Simulation summary

We ran revTPSS on rutile VO2 (shear strain of +2.25% between the [001] and [110] directions) and found that its magnetic moment is 0.33 μB per atom. We ran DFT (PBEsol) on O3-NaCoO2 (R-3m) and found that its density is 5.099 g/cm³, its mean distance to the nearest neighbour is 2.023 Å, its lattice constant a is 2.891 Å, its lattice constant c is 15.38 Å and its mean distance from the Na site to its 6 nearest neighbours is 2.314 Å. Experiment gives it a = 2.88, c = 15.58 Å (rhombohedral, ABCABC oxygen packing, powder).